Ag<sub>4</sub>In [I4/m] by PBEsol => enthalpy of formation -0.06 eV/atom
TaWC [P-3m1] by PET-OMat-S (machine-learned potential) => enthalpy of formation -0.33 eV/atom
Nb<sub>4</sub>WC<sub>2</sub>N<sub>3</sub> [P3m1] by HSE06 => enthalpy of formation -0.70 eV/atom
Ni3S2 [R32] by LDA (remark: doubtful: it includes the strain energy of another functional's geometry) => enthalpy of formation -0.54 eV/atom [measured: formation enthalpy -48.5 kcal/mol (heazlewoodite)]
Rh4Co5 [I4/mmm] by r2SCAN => enthalpy of formation 0.03 eV/atom
LaYIrGa [Amm2] by PET-OMat-S (machine-learned potential) => enthalpy of formation -0.69 eV/atom
Sc<sub>8</sub>Sn<sub>2</sub>Se<sub>3</sub>S<sub>3</sub> [C2/m] by PET-MAD-S 1.6 (machine-learned potential) => enthalpy of formation -1.61 eV/atom
Au<sub>2</sub>Cu<sub>4</sub>MgZn [C222] by r²SCAN+SOC (remark: doubtful: it includes the strain energy of another functional's geometry) => enthalpy of formation -0.17 eV/atom
Mo<sub>3</sub>WSb<sub>6</sub> [Cm] by PBEsol => enthalpy of formation 0.03 eV/atom
Mo<sub>2</sub>Re<sub>2</sub>S<sub>5</sub>Te<sub>3</sub> [Pm] by vdW-DF2 (remark: doubtful: it includes the strain energy of another functional's geometry) => enthalpy of formation -0.28 eV/atom
HfTi3C2 [P-3m1] by mBEEF (remark: doubtful: it includes the strain energy of another functional's geometry) => enthalpy of formation -0.67 eV/atom
RbSnTe<sub>2</sub>S [P-1] by PET-MAD-S 1.6 (machine-learned potential) => enthalpy of formation -0.71 eV/atom
NaLiRu<sub>2</sub>O<sub>6</sub> [C2] by MACE-MPA-0 (machine-learned potential) (remark: doubtful: it relaxed to a cell whose proportions differ from the given one's by over 8%) => enthalpy of formation -1.34 eV/atom
Hf2Zr2S7Se [Cm], sheet, 1 layer by r²SCAN+D3(BJ) => enthalpy of formation -1.76 eV/atom
Zr<sub>6</sub>ZnBiSb [P-6] by PET-OMAD-S (machine-learned potential) => enthalpy of formation -0.47 eV/atom
Mn2HfZr2S8 [C2/m] by HSE06 => enthalpy of formation -1.52 eV/atom
LuCuAs<sub>2</sub> [P4/nmm] by MACE-MPA-0 (machine-learned potential) => enthalpy of formation -0.76 eV/atom
Hf<sub>4</sub>ZnInC<sub>2</sub> [P-6m2] by r2SCAN => enthalpy of formation -0.74 eV/atom
dialuminum trisulfide (Al<sub>2</sub>S<sub>3</sub>) [I4<sub>1</sub>md] by r2SCAN => enthalpy of formation -1.24 eV/atom [measured: Al2S3 (P61): formation enthalpy -724 kJ/mol (single crystal, 298 K)]
Mg<sub>2</sub>AuAg [Fm-3m] by vdW-DF-cx (remark: doubtful: it includes the strain energy of another functional's geometry) => enthalpy of formation -0.44 eV/atom
Sc5Fe [C2/m] by PBEsol => enthalpy of formation -0.05 eV/atom
CuGeP<sub>2</sub> [I-42d] by optB88-vdW (remark: doubtful: it includes the strain energy of another functional's geometry) => enthalpy of formation 0.02 eV/atom
SrAu<sub>3</sub> [R-3m] by BLYP (remark: doubtful: it includes the strain energy of another functional's geometry) => enthalpy of formation -0.67 eV/atom
dicopper tin trisulfide (Cu<sub>2</sub>SnS<sub>3</sub>) [Cmc2<sub>1</sub>] by LDA (remark: doubtful: it includes the strain energy of another functional's geometry) => enthalpy of formation -0.43 eV/atom [measured: Cu2SnS3 (phase not stated): formation enthalpy -242.6 kJ/mol (298 K, EMF)]
VMo<sub>4</sub>Ir<sub>5</sub> [P4/mmm] by r2SCAN => enthalpy of formation -0.36 eV/atom
Co<sub>12</sub>Ni<sub>3</sub>Pd [P-6m2] by PET-OMat-S (machine-learned potential) => enthalpy of formation 0.01 eV/atom
Zn<sub>6</sub>TeS<sub>5</sub> [P31m] by PET-OMAD-S (machine-learned potential) => enthalpy of formation -0.73 eV/atom
Rb<sub>2</sub>LiRhH<sub>6</sub> [P-3m1] by HSE06 => enthalpy of formation -0.48 eV/atom
Pt<sub>4</sub>CuGa [C2/m] by r²SCAN+SOC => enthalpy of formation -0.32 eV/atom
Co<sub>2</sub>Hf<sub>3</sub>Si<sub>4</sub> [C2/m] by MACE-MPA-0 (machine-learned potential) => enthalpy of formation -0.77 eV/atom
NiSeS [R-3m] by MACE-MPA-0 (machine-learned potential) (remark: doubtful: it includes the strain energy of another functional's geometry) => enthalpy of formation -0.22 eV/atom
CaNi3Sb2 [C2/m] by PBEsol => enthalpy of formation -0.39 eV/atom